With DFT-HSE06, we obtain for a (001) slab of AgSnMnTe$_{3}$ (P2$_{1}$/m, No. 11) (9.3 Å film) (remark: doubtful: it includes the strain energy of another functional's geometry) a surface energy of 0.02 J/m2.
With DFT-HSE06, we obtain for a (100) slab of Li$_{2}$AgAsS$_{4}$ (I$\bar{4}$2m, No. 121) (8.3 Å film) a calculated band gap of 1.96 eV.